Calculated properties

Fe7Ni5 (space group Cmmm) by r2SCAN -> density 8.29 g/cm³, energy above competing phases 55 meV/atom, cohesive energy 4.70 eV/atom, states at Fermi level 0.69 per eV per atom